Calculations on Sb2Se2Te (R3m, no. 160) (-1.2% strain applied along the [1-100] axis) with r²SCAN+D3(BJ) yield an energy relative to the unstrained cell of 0.894 meV/atom and a uniaxial stress, positive in tension of -0.823 GPa. With GGA-PBEsol, we obtain for zinc titanium nitride (I-42d, no. 122) (+4.5% biaxial strain in (001), no Poisson relaxation) an energy relative to the unstrained cell of 46.40 meV/atom and a mean in-plane stress, positive in tension of 13.29 GPa. Calculations on SrCu2Te2 (I4/mmm, no. 139) (+1.2% strain applied along the [100] axis) with rev-vdW-DF2 yield an energy relative to the unstrained cell of 0.958 meV/atom and a uniaxial stress, positive in tension of 1.029 GPa. With GGA-PBEsol, we obtain for Mg3NSb (Pm-3m) (+1.6% biaxial strain in the (001) plane) an energy relative to the unstrained cell of 4.176 meV/atom and a mean in-plane stress, positive in tension of 2.514 GPa.